{"compound": "C4HfNb2Ta", "space_group": "Cmmm, orthorhombic", "system": "substitutional oxygen impurity at the carbon site (next to 2 Hf, 2 Nb and 2 Ta), x_O = 25%", "method": "GGA-PBEsol", "DOS near E_F (about ±0.4 eV) [states/eV per atom]": 0.299}
{"compound": "AuMn", "space_group": "Pm-3m", "system": "neutral Au vacancy, 32-atom cell, Au-rich", "method": "SevenNet-l3i5 (machine-learned potential)", "formation energy [eV]": 0.89}
{"compound": "As2TaW", "space_group": "Pmm2, orthorhombic", "method": "TPSS", "DOS near E_F (about ±0.4 eV) [states/eV per atom]": 0.396}
{"compound": "BiSbSeTe2", "space_group": "Pm, monoclinic", "method": "MACE-MPA-0+D3(BJ) (machine-learned potential)", "lowest Γ-point phonon frequency excluding acoustic modes (imaginary reported as negative) [cm-1]": 40.31}